DFT results

## Sr3PbO4 [Pm-3m]
DFT (r2SCAN) results
hole effective mass (harmonic mean over directions): 0.186 m0

## ordered W0.4Mo0.6S0.4Se1.6 [Cm], ultrathin sheet, 2-layer slab
r2SCAN+D3(BJ)-ATM results
hole effective mass (harmonic mean over directions): 1.308 m0